DFT results

Compound & Space group & System & Functional & Remark & Result \\
\hline
CaCdI$_4$ & #12 & atomically thin sheet, 2 layers & r2SCAN+D3(BJ) & - & ionization potential 6.9 eV \\
CoC4N6 & Pnnm & S substituting for N (next to 1 C), 1 in 24 & r²SCAN & - & substitution energy 1.2 eV \\
Hf$_3$SnSe$_8$ & #10 & atomically thin sheet, 2 layers & rVV10 & - & cleavage energy 0.4 J/m² \\
ordered W$_{1.5}$Mo$_{1.5}$Al & #155 & neutral W vacancy (V$_{\mathrm{W}}$), 32-atom cell, from the pure elements & HSE & doubtful: it includes the strain energy of another functional's geometry & formation energy 3.9 eV \\
Ca2Ta2O7 & C2/m & - & HSE & - & lattice constant a 6.680 Å; lattice constant b 9.750 Å; lattice constant c 5.535 Å; density 5.194 g/cm³; mean distance to the nearest neighbour 1.939 Å; β of the conventional cell 100.7 ° \\
antiperovskite Ca$_3$SnO & #221 & Sb replacing Sn (Sb$_{\mathrm{Sn}}$), 1 in 8 & HSE & - & largest spin moment on one atom 0.015 μB \\
CoI$_3$ & #12 & atomically thin sheet, 3 layers & r2SCAN+rVV10 & - & ionization potential 5.7 eV \\
MgNi2In & P63/mmc & (10-10) surface, 11.1 Å film & r²SCAN & - & work function 4.5 eV \\
HfTi$_4$MoN$_6$ & #12 & neutral Hf-on-Ti antisite defect (Hf$_{\mathrm{Ti}}$) (site 2 of 2), 36-atom cell & r²SCAN & - & mean outward shift of the defect site's first shell of neighbours 0.053 Å; largest shift of a host atom 0.139 Å \\
RhPdNi$_2$Ge$_2$ & #99 & neutral Rh vacancy (V$_{\mathrm{Rh}}$), 24-atom cell, from the pure elements & LDA & doubtful: it includes the strain energy of another functional's geometry & formation energy 1.2 eV \\
BaSn$_2$Ge$_2$ & #139 & - & PET-OMat-S (machine-learned potential) & - & elastic constant C44 4.65 GPa; Poisson's ratio (Hill average) 0.436; longitudinal speed of sound in a polycrystal 3.062 km/s; transverse speed of sound in a polycrystal 1.034 km/s; elastic Debye temperature 113.3 K \\
Ca1 F8 Li1 U1 & I$\bar{4}$ & neutral point defect He$_\text{i}$, periodic cell with 33 atoms & r²SCAN & - & net spin moment of the cell 3 μB; largest spin moment on one atom 1.013 μB \\